Simulation summary

Co4 Ga1 Mn3 (I4/mmm) | r2SCAN | maximum local moment m$_{max}$ 3.12 μ_B | J$_s$ 1.55 T | Fermi-level spin polarization magnitude 72 % | min(E$_{non}$-FM) − E$_{FM}$ 94 meV per magnetic atom
Li1 Te10 Ti5 (P$\bar{1}$), (01$\bar{1}$) face | r²SCAN+rVV10 | electron work function 4.2 eV
Mn3 Ni5 (Cmmm) | r2SCAN | volumetric mass density 8.28 g/cm³ | ΔE vs. competing phases 29 meV per atom | E$_{coh}$ per atom 4.34 eV per atom | electronic density of states at the Fermi level N(E$_F$) 0.62 per eV per atom
C3 Ti1 Zr2 (P$\bar{3}$m1) | r2SCAN | calculated bandgap 0.0 eV
Ag1 Pd3 (I4/mmm), (112) face | r2SCAN | surface energy σ 1.5 J/m2
Nb2 Si1 Te4 (P$\bar{1}$) | r²SCAN+D4 | ΔE$_f$ -0.6 eV per atom
Ge1 Na1 O5 Sb1 (C2/c) | r²SCAN+rVV10 | shear modulus μ 50 GPa | Young's modulus 131 GPa
Al1 Pt1 Zn2 (F$\bar{4}$3m) | r2SCAN | net spin moment 0.0 μ_B/atom